First-principles data

α-cristobalite SiO2(101) with 4.9 Si-H per nm², surface O atom (bonded to 2 Si; level with the surface's top heavy atom; one of 4 alike)
functional: HSE06 ΔSCF on r²SCAN+rVV10 geometries
remark: its lab check passed, but had no case like this
E_B(O 1s) (E_vac = 0, calibrated to one experimental line): 537.73 eV
O 1s CLS relative to the substrate component: 0.10 eV

pristine (0001) facet of α-phase Al2O3, O atom (in C2F3O2; bonded to C, and to Al of the surface) of reacted CF3COOH (split into C2F3O2 (on Al) and H (on O)), coverage 0.73 × 10¹⁴ cm⁻²
functional: HSE06 ΔSCF on r²SCAN+rVV10 geometries
remark: its lab check passed, but had no case like this; other products may be lower
O 1s binding energy (referenced to the vacuum level of the adsorbate-free surface, calibrated to one measured line): 537.68 eV
O 1s CLS relative to the substrate component: 2.44 eV

bare monoclinic HfO2(-111), surface O atom (bonded to 3 Hf, and to Si of the adsorbate; 0.2 Å below the adsorbate-free surface's top heavy atom) beside reacted Si2Cl6 (split into Cl4Si2 (on Hf and O) and 2 × Cl (on Hf)), coverage 0.76 per nm²
functional: PBEsol ΔSCF on r²SCAN+rVV10 geometries
remark: its lab check passed, but had no case like this; other products may be lower
O 1s binding energy (referenced to the vacuum level of the adsorbate-free surface, calibrated to one measured line): 537.39 eV
O 1s CLS relative to the substrate component: 1.74 eV